Simulation summary

magnesium iodide (0001) (P$\bar{3}$m1) on a strontium oxide (100) (Fm$\bar{3}$m) substrate | r2SCAN+rVV10 with HSE06 band edges | valence band step from SrO to MgI$_2$: -2.01 eV | conduction band step from SrO to MgI$_2$: -2.65 eV
Pm-3m ScAl3(110) on P21/c SrBiO3(010) | r2SCAN+rVV10 | smallest cross-interface atomic separation: 1.76 angstrom | interface dipole: -0.0427 eV
ruthenium dioxide (100) (P4$_2$/mnm) on magnesium oxide (100) (Fm$\bar{3}$m), lattice match 2 | r2SCAN+rVV10 | smallest cross-interface atomic separation: 2.01 angstrom | interface dipole: 1.83 eV
film of amorphous Si$_{0.8}$Ca$_{0.2}$O$_{1.8}$ on 4H-SiC | r2SCAN with hybrid band edges (remark: a learned potential made the glass) | valence band offset (barrier for holes): 2.57 eV
boron oxide (01$\bar{1}$1) (P3$_1$21) on an indium phosphide (110) (F$\bar{4}$3m) substrate | r2SCAN+rVV10 with HSE06 band edges | valence band step from InP to B$_2$O$_3$: -3.75 eV | conduction band step from InP to B$_2$O$_3$: 3.38 eV
LaAl$_{0.75}$Lu$_{0.25}$O$_3$/NaNb$_{0.75}$Sb$_{0.25}$O$_3$ heterojunction on a (001) SrTiO$_3$ substrate | a dielectric-dependent hybrid + SOC | valence band step from NaNb$_{0.75}$Sb$_{0.25}$O$_3$ to LaAl$_{0.75}$Lu$_{0.25}$O$_3$: 0.295 eV | calculated band gap E$_g$ of LaAl$_{0.75}$Lu$_{0.25}$O$_3$: 6.04 eV | calculated band gap E$_g$ of NaNb$_{0.75}$Sb$_{0.25}$O$_3$: 3.75 eV
platinum manganese (001) (P4/mmm) on zinc phosphide (001) (P4$_2$/nmc) | r2SCAN+rVV10 | smallest cross-interface atomic separation: 2.34 angstrom
platinum silicide/indium arsenide (110) Schottky contact | r2SCAN with HSE06 band edges (remark: this method failed a lab check: a barrier's change between two contacts on one III–V crystal; this method failed a lab check: a barrier's change between two nitrides or other such compounds on Si or Ge) | n-type Schottky barrier: -0.585 eV | p-type Schottky barrier: 0.834 eV
Fm-3m Ag(100) on Ia-3 Dy2O3(110) | r2SCAN+rVV10 (remark: this method failed a lab check: work of separation) | work of separation: 0.905 J m-2
gallium selenide/mercuric iodide van der Waals heterostructure | r2SCAN+rVV10 with HSE06 band edges (remark: this method failed a lab check: barrier for holes) | valence band step from GaSe to HgI$_2$: -0.0919 eV
aluminum(100) (Fm$\bar{3}$m) on potassium tantalate (100) (Pm$\bar{3}$m) | r2SCAN+rVV10 with HSE06 band edges (remark: this method failed a lab check: a barrier's change between two metals on one substrate) | n-type Schottky barrier: -0.164 eV | p-type Schottky barrier: 3.59 eV
Fm-3m Au(111) on Fm-3m SrO(100) | r2SCAN+rVV10 (remark: this method failed a lab check: work of separation) | work of separation: 0.845 J m-2
nickel subsulfide (10$\bar{1}$1) (R32) on SrTiN$_2$(001) (P4/nmm) | r2SCAN+rVV10 (remark: this method failed a lab check: work of separation) | work of separation: 1.58 J m-2
SrSn(010) (Cmcm) on zirconium molybdate (001) (C2/c) | r2SCAN+rVV10 | smallest cross-interface atomic separation: 2.26 angstrom | interface dipole: -3.06 eV
calcium tungstate (001) (I4$_1$/a) on a CZTS(100) (I$\bar{4}$) substrate | r2SCAN+rVV10 with HSE06 band edges | valence band step from Cu$_2$ZnSnS$_4$ to CaWO$_4$: -2.84 eV | conduction band step from Cu$_2$ZnSnS$_4$ to CaWO$_4$: 1.41 eV
zirconium tritelluride (001) (P2$_1$/m) on magnesium oxide (100) (Fm$\bar{3}$m) | r2SCAN+rVV10 with HSE06 band edges (remark: this method failed a lab check: a barrier's change between two metals on one substrate) | n-type Schottky barrier: 5.31 eV | p-type Schottky barrier: 1.38 eV